First-principles data

rev-vdW-DF2 predicts that atomic Si adsorbed on Si-terminated NiSi2(111) has a sum of net atomic Bader charges over the adsorbate of 0.14 e, a change in work function due to adsorption of one adsorbate per 1.15 nm² of 0.15 eV and a highest harmonic wavenumber of the adsorbate of 260 cm^-1.

rev-vdW-DF2 predicts that Mo(cyclo[C(CHCH3)CHCHCHCHCH])(PhEt) adsorbed on Mo(321) (PhEt: ethylbenzene) (remark: close to its periodic image, so may depend on the cell's size) has a sum of net atomic Bader charges over the adsorbate of -1.96 e, a change in work function due to adsorption of one adsorbate per 1.67 nm² of -0.94 eV and a highest harmonic wavenumber of the adsorbate of 3088 cm^-1.

rev-vdW-DF2 gives HfCl$_2$ on Si-terminated HfSi(210) (b < c < a setting) a sum of net atomic Bader charges over the adsorbate of -0.03 e, a change in work function due to adsorption of one adsorbate per 1.07 nm² of -0.13 eV and a highest harmonic wavenumber of the adsorbate of 302 cm^-1.

r2SCAN+rVV10 predicts that MeSO3H adsorbed on amorphous SiO2 with 4.1 F per nm² (coverage 0.69 per nm², intact) (remark: one small patch, and a learned potential made the glass; the surface is metastable, as it has a lower form) has an adsorbate charge state from Bader charge analysis (net charge, electron gain negative) of -0.01 e and an adsorbate-induced shift of the vacuum level of -0.42 eV.

r2SCAN+rVV10 gives SiHCl$_3$ on hydroxylated α-Al$_2$O$_3$(0001) with 15.3 bridging OH per nm² (coverage 0.73 per nm², intact) an adsorbate charge state from Bader charge analysis (net charge, electron gain negative) of 0.01 e and an adsorbate-induced shift of the vacuum level of 0.21 eV.

r2SCAN+rVV10 gives SiBr$_4$ on the 0.25 ML fcc-O (2×2) precovered Ir(111) surface (coverage 0.98 per nm², intact) (remark: at best metastable, as a reacted form is lower in r2SCAN+rVV10) an adsorbate charge state from Bader charge analysis (net charge, electron gain negative) of 0.62 e and a Δφ upon adsorption of -0.22 eV.

rev-vdW-DF2 predicts that Si(CH3)(OCH(CH2N(CH3)2)(CH3)) adsorbed on Cu(111) has a sum of net atomic Bader charges over the adsorbate of 0.22 e, a change in work function due to adsorption of one adsorbate per 0.9 nm² of -1.19 eV and a highest harmonic wavenumber of the adsorbate of 3073 cm^-1.

rev-vdW-DF2 predicts that cyclo[CH(SiCl)CHCHCHCH] adsorbed on the Ni-terminated (100) surface of δ-Ni$_2$Si (lattice axes b < a < c) (remark: some starts fell apart, so it may be short-lived) has a sum of net atomic Bader charges over the adsorbate of -0.10 e, a change in work function due to adsorption of one adsorbate per 1.05 nm² of -0.31 eV and a highest harmonic wavenumber of the adsorbate of 3095 cm^-1.

rev-vdW-DF2 gives cyclo[CH$_2$CHCHCHCHCH] adsorbate on the Si-terminated (110) surface of Mo$_5$Si$_3$ a sum of net atomic Bader charges over the adsorbate of -1.48 e, a change in work function due to adsorption of one adsorbate per 1.01 nm² of -0.56 eV and a highest harmonic wavenumber of the adsorbate of 3077 cm^-1.

rev-vdW-DF2 predicts that Al(CH$_3$)$_2$ on Al/Sc-terminated Al$_3$Sc(111) has a sum of net atomic Bader charges over the adsorbate of -0.02 e, a change in work function due to adsorption of one adsorbate per 1.16 nm² of -0.13 eV and a highest harmonic wavenumber of the adsorbate of 3017 cm^-1.

r2SCAN+rVV10 gives adsorbed WF$_6$ on the hydroxylated (001) surface of monoclinic HfO$_2$, with 7.6 bridging OH groups per nm² (coverage 0.95 per nm², intact) an adsorbate charge state from Bader charge analysis (net charge, electron gain negative) of -0.37 e and an adsorbate-induced shift of the vacuum level of 1.01 eV.

r2SCAN+rVV10 predicts that Mo(CO)6 adsorbed on AlN(0001), with NH2 on three in four of the top Al atoms and NH3 on the rest (coverage 1.00 per nm², intact) (remark: the slab has an unscreened polarization field) has an adsorbate charge state from Bader charge analysis (net charge, electron gain negative) of -0.03 e and an adsorbate-induced shift of the vacuum level of 0.22 eV.

r2SCAN+rVV10 gives acetylacetone (enol) adsorbed on bare bixbyite In2O3(111) (coverage 0.56 per nm², intact) (remark: at best metastable, as a reacted form is lower in r2SCAN+rVV10) an adsorbate charge state from Bader charge analysis (net charge, electron gain negative) of -0.16 e and an adsorbate-induced shift of the vacuum level of -0.19 eV.

rev-vdW-DF2 predicts that atomic I adsorbed on Co/Si-terminated CoSi(100) precovered with 7.7 O per nm² (1.17 nm² cell) (remark: the surface itself rearranges; the layer rearranges into a lower form than its reference; the layer has a lower arrangement that the search missed) has a sum of net atomic Bader charges over the adsorbate of -0.25 e, a work function shift upon adsorption of -0.23 eV and a highest harmonic wavenumber of the adsorbate of 129 cm^-1.

r2SCAN+rVV10 gives HCl adsorbate on a clean GaP(110) substrate (coverage 0.80 per nm², intact) (remark: at best metastable, as a reacted form is lower in r2SCAN+rVV10) an adsorbate charge state from Bader charge analysis (net charge, electron gain negative) of 0.03 e and an adsorbate-induced shift of the vacuum level of -0.37 eV.

r2SCAN+rVV10 predicts that (3-aminopropyl)triethoxysilane adsorbed on 4H-SiC(0001), with one OH on each top Si atom (coverage 0.56 per nm², intact) (remark: an idealized termination) has an adsorbate charge state from Bader charge analysis (net charge, electron gain negative) of 0.12 e and an adsorbate-induced shift of the vacuum level of -0.73 eV.

r2SCAN+rVV10 gives H$_2$S on rutile-phase SnO$_2$(110) bearing 4.7 singly coordinated OH and 4.7 bridging OH per nm² (coverage 0.78 per nm², intact) an adsorbate charge state from Bader charge analysis (net charge, electron gain negative) of 0.02 e and an adsorbate-induced shift of the vacuum level of 0.22 eV.

rev-vdW-DF2 gives CHCHCO adsorbed on Ru(0001) a sum of net atomic Bader charges over the adsorbate of -0.94 e, a change in work function due to adsorption of one adsorbate per 1.02 nm² of -0.18 eV and a highest harmonic wavenumber of the adsorbate of 3022 cm^-1.

rev-vdW-DF2 predicts that CH3 adsorbed on Al-terminated RuAl(100) precovered with 5.6 CH3 per nm² (1.07 nm² cell) (remark: the layer rearranges into a higher form than its reference, and a lower one may exist) has a sum of net atomic Bader charges over the adsorbate of -0.74 e, a work function shift upon adsorption of 0.15 eV and a highest harmonic wavenumber of the adsorbate of 2985 cm^-1.

r2SCAN+rVV10 gives SiMe3Cl adsorbed on hydroxylated hexagonal La2O3(0001), with 10.0 OH per nm² (coverage 0.83 per nm², intact) (remark: one of several forms of this termination; the surface is metastable, as it has a lower form; at best metastable, as a reacted form is lower in r2SCAN+rVV10) an adsorbate charge state from Bader charge analysis (net charge, electron gain negative) of -0.01 e and an adsorbate-induced shift of the vacuum level of -0.19 eV.

r2SCAN+rVV10 predicts that RuCp2 adsorbed on a free monolayer of MoS2 (coverage 0.72 per nm², intact) has an adsorbate charge state from Bader charge analysis (net charge, electron gain negative) of 0.03 e and an adsorbate-induced shift of the vacuum level of -0.21 eV.

r2SCAN+rVV10 predicts that EtCOOH adsorbed on Si(100)-(2×1), with one OH and one H on each dimer, and every OH on the same side of the row (coverage 0.85 per nm², intact) (remark: at best metastable, as a reacted form is lower in r2SCAN+rVV10) has an adsorbate charge state from Bader charge analysis (net charge, electron gain negative) of -0.02 e and an adsorbate-induced shift of the vacuum level of -0.14 eV.

rev-vdW-DF2 gives surface-bound Ir(C$_2$H$_4$) on IrSi (011) in the b < a < c axis setting, Si-terminated a sum of net atomic Bader charges over the adsorbate of -0.54 e, a change in work function due to adsorption of one adsorbate per 1.57 nm² of -0.25 eV and a highest harmonic wavenumber of the adsorbate of 3102 cm^-1.

rev-vdW-DF2 predicts that Ta(N(CH3)2)3 adsorbed on N-terminated ε-TaN(10-11) has a sum of net atomic Bader charges over the adsorbate of 0.04 e, a change in work function due to adsorption of one adsorbate per 1.96 nm² of -0.79 eV and a highest harmonic wavenumber of the adsorbate of 3053 cm^-1.

r2SCAN+rVV10 gives tricarbonyl(1,3-cyclohexadiene)ruthenium adsorbed on Si0.5Ge0.5(100)-(2×1), with one H on each dimer atom (coverage 0.82 per nm², intact) (remark: one random arrangement of the alloy) an adsorbate charge state from Bader charge analysis (net charge, electron gain negative) of -0.04 e and an adsorbate-induced shift of the vacuum level of -0.53 eV.

rev-vdW-DF2 gives CH3CC adsorbed on Al-terminated γ-TiAl(110) a sum of net atomic Bader charges over the adsorbate of -2.60 e, a change in work function due to adsorption of one adsorbate per 1.37 nm² of -0.20 eV and a highest harmonic wavenumber of the adsorbate of 2974 cm^-1.

rev-vdW-DF2 gives CH$_3$N(CH$_2$)CH$_3$ on the (0001) surface of cobalt a sum of net atomic Bader charges over the adsorbate of -0.22 e, a change in work function due to adsorption of one adsorbate per 0.85 nm² of -1.34 eV and a highest harmonic wavenumber of the adsorbate of 3019 cm^-1.

rev-vdW-DF2 gives SiH$_3$SiH(ads) on Mo$_3$Si(110) with Si termination (remark: an adsorbate has partly split) a sum of net atomic Bader charges over the adsorbate of -0.29 e, a change in work function due to adsorption of one adsorbate per 1.35 nm² of -0.04 eV and a highest harmonic wavenumber of the adsorbate of 2105 cm^-1.

r2SCAN+rVV10 gives the InCl$_3$ + bare wurtzite ZnO(10$\bar{1}$0) system (coverage 0.75 per nm², intact) an adsorbate charge state from Bader charge analysis (net charge, electron gain negative) of 0.00 e and an adsorbate-induced shift of the vacuum level of 0.18 eV.

rev-vdW-DF2 predicts that H$_2$ adsorbed on O-precovered Rh(111) with 7.9 O atoms per nm² (1.01 nm² cell) has a sum of net atomic Bader charges over the adsorbate of 0.00 e, a work function shift upon adsorption of -0.02 eV and a highest harmonic wavenumber of the adsorbate of 4276 cm^-1.

r2SCAN+rVV10 gives adsorbed WOCl$_4$ on bare W(110) (coverage 0.88 per nm², intact) (remark: partly dissociated, with a bond stretched by over 18%; at best metastable, as a reacted form is lower in r2SCAN+rVV10) an adsorbate charge state from Bader charge analysis (net charge, electron gain negative) of -1.97 e and a Δφ upon adsorption of 0.29 eV.

rev-vdW-DF2 gives SiH$_3$N(CH$_3$)$_2$ on the Si-precovered (16.9 atoms nm⁻²), Si-terminated tetragonal MoSi$_2$(112) surface (1.24 nm² cell) (remark: the surface itself rearranges; the layer has a lower arrangement that the search missed) a sum of net atomic Bader charges over the adsorbate of -0.03 e, a work function shift upon adsorption of -1.31 eV and a highest harmonic wavenumber of the adsorbate of 3019 cm^-1.